Simulation summary

When Fe2 Rh1 (105) in No. 139 is calculated with r²SCAN, the surface energy per unit area is 2.57 J/m2.